crystal & case & method & remark & result \\
\hline
rupture of the Si–N linkage of Si(NH2)2(OH)–NHSiH3 (a molecular model of silicon nitride) on reaction with the F⁻ ion in water & 6 additional explicit water molecules, 1 M etchant, associative mechanism & B3LYP-D4/C-PCM & this method missed its lab check; ωB97M-V's Si-N barriers are far below those from measured etch rates & increase in Gibbs energy at 25 °C across the pair of points setting the barrier in ωB97M-V 63.4 kJ mol⁻¹ \\
amorphous oxide with a metal composition of In:Ga:Zn = 2:3:1 & In atom (bonded to 6 O and 1 H; to 6 O without the defect; 2.06 Å from the defect) at an O vacancy holding one H (charge +1; as H on metal; the missing O was bonded to 3 In and 1 Ga; nearest metals In at 2.3 Å, In at 2.4 Å, Ga at 2.4 Å, In at 2.5 Å and Ga at 2.8 Å) & r2SCAN meta-GGA & such values missed their lab check, which had only other elements; a learned potential made the glass & ¹¹⁵In quadrupolar coupling constant C_Q -180 MHz; EFG asymmetry parameter η 0.77 \\